Q: What does hybrid DFT (HSE06) give for KGeP (P$\bar{4}$3m)?
A: The theoretical direct gap E$_g$^dir is 1.34 eV.

Q: What does r²SCAN+rVV10 give for MnSb$_2$S$_4$ (Ibam)?
A: The theoretical direct gap E$_g$^dir is 1.55 eV.

Q: What does hybrid DFT (HSE06) give for Cs$_3$(NO$_2$)$_2$(N$_3$) (Imm2)?
A: The theoretical direct gap E$_g$^dir is 4.43 eV, the ρ is 2.78 g/cc and the energy above the convex hull of competing phases is 46 meV per atom.

Task: estimate the DFT-PBE result for vacancy-ordered double perovskite rubidium hexabromoplatinate (Fm$\bar{3}$m).
Answer: theoretical direct gap E$_g$^dir 1.29 eV

Task: estimate the DFT-PBE result for Cs2CaTiSe4 (Fddd).
Answer: theoretical direct gap E$_g$^dir 1.85 eV

Q: What does r²SCAN+rVV10 give for Cs3BiBr6 (I4/m)?
A: The theoretical direct gap E$_g$^dir is 3.95 eV.

Task: estimate the r²SCAN+U result for Mn$_2$CrVO$_8$ (Immm).
Answer: theoretical direct gap E$_g$^dir 0.32 eV

In experiments on Na2Pd3O4 (Immm), the density is 6.5 g/cm³ (orthorhombic, X-ray density, X-ray diffraction).
Task: estimate the hybrid DFT (HSE06) result for Na2Pd3O4 (Immm).
Answer: theoretical direct gap E$_g$^dir 1.97 eV and ρ 6.49 g/cc

Q: What does hybrid DFT (HSE06) give for K2NiFeO4 (I-4)?
A: The theoretical direct gap E$_g$^dir is 3.00 eV.

Task: estimate the DFT (r2SCAN) result for sulvanite Cu3NbTe4 (P-43m).
Answer: theoretical direct gap E$_g$^dir 1.57 eV

Task: estimate the hybrid DFT (HSE06) result for Cs$_2$CaYBr$_6$ (R3m).
Answer: theoretical direct gap E$_g$^dir 1.35 eV

Task: estimate the r²SCAN+D4 result for GaSe$_2$S$_4$Cl$_3$ (P$\bar{1}$).
Answer: theoretical direct gap E$_g$^dir 2.21 eV

Task: estimate the r²SCAN+rVV10 result for CsAsF$_6$ (cesium hexafluoroarsenate) (R$\bar{3}$m).
Answer: theoretical direct gap E$_g$^dir 6.61 eV

Task: estimate the DFT (r2SCAN) result for ZrTaO3F3 (R3).
Answer: theoretical direct gap E$_g$^dir 4.25 eV

Q: What does hybrid DFT (HSE06) give for NaLuPd2F8 (I422)?
A: The theoretical direct gap E$_g$^dir is 3.30 eV.

Q: What does DFT (r2SCAN) give for CrFeP (Pnma)?
A: The theoretical direct gap E$_g$^dir is 0.67 eV.